DFT results

* ordered Fe3Sn0.5Si0.5 in P4/mmm, under uniaxial strain of +3.6% in the [110] direction, other dimensions fixed: r²SCAN mean density of states in a window of roughly ±0.2 eV centred on EF 0.742 states/eV per atom, spin polarization around the Fermi energy -50.05 %, largest on-site spin moment 2.764 μB
* CuPt-ordered InAs0.5Sb0.5 in R3m: r²SCAN length of lattice vector a 4.481 Å, unit-cell edge length c 21.98 Å, density 5.558 g/cm³, mean nearest-neighbor separation 2.697 Å, smallest first-neighbour distance of indium 2.646 Å, distance from indium to the furthest atom in its first coordination sphere 2.837 Å
* AlGaLa4Ru4 in C2: WC calculated electronic band gap 0.0 eV
* PtSe6Ti2 in C2/m, external pressure of 6 GPa: rVV10 mean density of states in a window of roughly ±0.2 eV centred on EF 0.269 states/eV per atom
* As2MnNiSr in I-4m2: GGA-PBEsol mean density of states in a window of roughly ±0.2 eV centred on EF 0.592 states/eV per atom, spin polarization around the Fermi energy 38.50 %, largest on-site spin moment 2.878 μB
* sphalerite-type CdSe, under uniaxial strain of +2.25% in the [111] direction: GLLB-SC mh* (harmonic average over directions) 0.243 m₀ [experiment: unstrained CdSe (P63mc): hole mass = 0.6 m_e]
* Pb5Se4Te in P-3m1: PET-OMat-S (machine-learned potential) polycrystalline shear modulus in the Voigt-Reuss-Hill approximation 7.20 GPa, Young's modulus E in the Hill approximation 20.23 GPa, E − E(P3m1 ordering) -2.311 meV atom⁻¹, polycrystalline Poisson's ratio ν (Hill average) 0.404
* Na2S4TaV in P-6: GGA-PBEsol photon energy at which the absorption coefficient reaches 10 μm⁻¹ 1.304 eV, reflectivity R(λ = 589 nm) 38.59 %, refractive index at a wavelength of 589 nm 2.842, refractive index at a wavelength of 193 nm 2.054, k (193 nm) 1.766
* CuPtZn4 in C2/m: r²SCAN θD from the mean sound velocity 258.7 K
* Cr2MnFeO6 in C2/c: PBE+U largest on-site spin moment 4.250 μB
* HfPt2S8V in P2/m: r²SCAN+D3(BJ) mean density of states in a window of roughly ±0.4 eV centred on EF 0.352 states/eV per atom, spin polarization around the Fermi energy 42.53 %, largest on-site spin moment 1.270 μB
* CoRu3Si5W in P4mm, +2.4% (001) biaxial strain, out-of-plane dimension fixed: HSE12s calculated electronic band gap 0.0 eV
* Co2NiPd in P4/nmm: HISS calculated electronic band gap 0.0 eV
* AlMnPt2 in Cmmm: vdW-DF2 (remark: not the ground state) magnetic moment 1.0 μB per atom
* Ge4Ti3Zr2 in P2_1/c, external pressure of 8 GPa: LDA mean density of states in a window of roughly ±0.4 eV centred on EF 0.599 states/eV per atom
* Cu2HgZrS2Te2 in C2: PET-OMat-S (machine-learned potential) incompressibility 52 GPa
* LaNiSi in I4_1md: HSE mean density of states in a window of roughly ±0.2 eV centred on EF 0.530 states/eV per atom
* K2SeCl2Br4 in I4/m: TM CBM effective mass 0.41 m₀
* Al3CuPtRh in Pmm2, in the unit cell of NiPtCuAl3: WC calculated electronic band gap 0.0 eV
* Au2Mg3Y3 in P-62m: PET-OMat-S (machine-learned potential) volume per atom 25 Å3/atom
* BaHfNaNbO6 in F-43m: SevenNet-0 (machine-learned potential) (remark: without LO-TO splitting) top zone-centre optical mode 825 1/cm
* MoPd5Si4 in P4/mmm: r²SCAN mean density of states in a window of roughly ±0.2 eV centred on EF 0.433 states/eV per atom, polycrystalline shear modulus in the Voigt-Reuss-Hill approximation 36.89 GPa, Young's modulus E in the Hill approximation 103.8 GPa, elastic tensor component C11 229.7 GPa, elastic tensor component C12 157.1 GPa, elastic tensor component C13 171.1 GPa
* Ba3FeMn2O9 in P3m1, under biaxial strain of -0.75% in the (0001) plane: r²SCAN length of lattice vector a 5.522 Å, unit-cell edge length c 6.850 Å, density 6.626 g/cm³, mean nearest-neighbor separation 2.056 Å, smallest first-neighbour distance of iron 1.904 Å, distance from iron to the furthest atom in its first coordination sphere 2.089 Å
* L10 RhV, external pressure of 12 GPa: SCAN mean density of states in a window of roughly ±0.2 eV centred on EF 0.960 states/eV per atom, Fermi velocity averaged over the Fermi surface 4.795 10⁵ m/s